Simulation summary

r2SCAN run on VLi2Cl4 (Imma) finished: largest atomic magnetic moment = 2.46 Bohr magnetons, net magnetization = 0.00 T, energy of the lowest non-ferromagnetic order relative to the ferromagnetic state = -16 meV per magnetic atom
r2SCAN run on Ga2Fe15Y2 (R-3m) finished: largest atomic magnetic moment = 2.83 Bohr magnetons, net magnetization = 1.63 T, Fermi-level spin polarization magnitude = 47 %, energy of the lowest non-ferromagnetic order relative to the ferromagnetic state = 124 meV per magnetic atom
r2SCAN+rVV10 run on MnTl2O4 (P-3m1) finished: largest atomic magnetic moment = 1.38 Bohr magnetons, net magnetization = 0.00 T, energy of the lowest non-ferromagnetic order relative to the ferromagnetic state = -2 meV per magnetic atom
r2SCAN run on Pt3TiMg2 (P4/mmm) finished: largest atomic magnetic moment = 0.56 Bohr magnetons, net magnetization = 0.00 T, Fermi-level spin polarization magnitude = 0.0 %, energy of the lowest non-ferromagnetic order relative to the ferromagnetic state = -1 meV per magnetic atom
r2SCAN+rVV10 run on Cs3W2Br9 (R3m) finished: largest atomic magnetic moment = 1.28 Bohr magnetons, net magnetization = 0.10 T
r2SCAN+rVV10 run on MnRhBi2 (P-3m1) (remark: the magnetic order is undecided) finished: largest atomic magnetic moment = 4.10 Bohr magnetons, net magnetization = 0.00 T, Fermi-level spin polarization magnitude = 0.0 %, energy of the lowest non-ferromagnetic order relative to the ferromagnetic state = -3.5 meV per magnetic atom
r2SCAN run on AlEuSi (P63/mmc) finished: largest atomic magnetic moment = 6.82 Bohr magnetons, net magnetization = 0.00 T, Fermi-level spin polarization magnitude = 0.0 %, energy of the lowest non-ferromagnetic order relative to the ferromagnetic state = -7 meV per magnetic atom
r2SCAN run on NiCsAs (Pnma) finished: largest atomic magnetic moment = 0.41 Bohr magnetons, net magnetization = 0.00 T, Fermi-level spin polarization magnitude = 0.0 %, energy of the lowest non-ferromagnetic order relative to the ferromagnetic state = -1 meV per magnetic atom